Simulation summary

We ran r²SCAN on HSE06 geometries on substitutional gallium on the zirconium site adjacent to substitutional nitrogen on the oxygen site in monoclinic ZrO₂ (space group No. 14) (charge +3, spin 1/2, on the O site with 3 Zr at a mean 2.09 Å, about C1 symmetry, nucleus: Zr with 7 O at 2.07 to 2.31 Å, 3.26 Å from the atom with the most spin) (remark: the isotropic part is numerically unsure by about 3 MHz; the isotropic part lacks core polarization; in a test radical the isotropic part was over 25% off the all-electron value) and found that its ⁹¹Zr isotropic hyperfine coupling constant is -17.6 MHz.